With DFT-r2SCAN, we obtain for delta-magnesium tetrahydridoborate a mean atoms-in-molecules (AIM) basin volume for Mg of 6.0 Å^3, a mean atoms-in-molecules (AIM) basin volume for B of 3.9 Å^3 and a mean atoms-in-molecules (AIM) basin volume for H of 10.0 Å^3.

Calculations on Ba9Ge4O (space group I4/m) with DFT-HSE06 yield a calculated band gap Eg of 0.43 eV.

Calculations on BaHo₂ZnO₅ (space group Pnma) with r²SCAN shifted to the HSE06 gap yield a n∞ of 1.98, a high-frequency dielectric constant ε∞ of 3.93, a RI at 589 nm of 2.02, a long-wavelength birefringence of 0.016, a refractive-index anisotropy at 589 nm of 0.018 and an Abbe's number of 43.

Calculations on ScHfZrCu (space group P4mm) with DFT-r2SCAN yield a distance between the nearest hafnium and copper atoms of 2.78 Å, a distance between the nearest scandium and copper atoms of 2.83 Å and a distance between the nearest hafnium and zirconium atoms of 3.11 Å.

Calculations on VFe₃Co (space group P2₁/m) with DFT-r2SCAN yield a net magnetic moment μ of 1.62 μB/atom.

With DFT-r2SCAN, we obtain for HfTi₂Ag (space group P4/mmm) a n(Hf 5d) per atom summed over filled states of 3.2, a centre of gravity of the occupied Hf 5d states with respect to the Fermi energy of -1.52 eV, a n(Ti 3d) per atom summed over filled states of 2.9, a centre of gravity of the occupied Ti 3d states with respect to the Fermi energy of -1.10 eV, a n(Ag 4d) per atom summed over filled states of 9.7 and a centre of gravity of the occupied Ag 4d states with respect to the Fermi energy of -5.30 eV.

Calculations on Li3TiF6 (space group C2/c) with DFT-HSE06 yield a calculated band gap Eg of 3.45 eV.

With DFT-r2SCAN, we obtain for V₄Cr₃Ir (space group P4/mmm) a mean atoms-in-molecules (AIM) basin volume for V of 10.6 Å^3, a mean atoms-in-molecules (AIM) basin volume for Cr of 13.2 Å^3 and a mean atoms-in-molecules (AIM) basin volume for Ir of 21.7 Å^3.

Calculations on C9H16BNS (space group Cc) with r²SCAN+rVV10 shifted to the HSE06 gap yield a n at 589 nm along the indicatrix axis 7° from the crystallographic c axis of 1.66, a refractive index at 589 nm nearly parallel to a* of 1.80 and a RI at 589 nm (along b) of 1.82.

Calculations on NASICON-type lithium iron(III) phosphate with r²SCAN+U yield a conduction-band density-of-states effective mass of 19 m0, a NC (300 K) of 2.1e+21 cm^-3, an energy separation to the next conduction band of the same spin of 0.01 eV, a separation between the spin-up and spin-down conduction band minima of 0.38 eV, an effective mass of a hole (m*h) of 7.6 m0 and a valence-band density-of-states effective mass of 8.3 m0.

With DFT-r2SCAN, we obtain for Cs₃MoReO₈ (space group R3m) a modulus of the rhenium nuclear quadrupole coupling e²Qq/h of 32.3 MHz and a max. NQR freq. (Re) of 9.70 MHz.

With r²SCAN+U, we obtain for TlNp₂F₈ (space group C2/m) a magnitude of ms(Np) with SOC of 2.94 μB.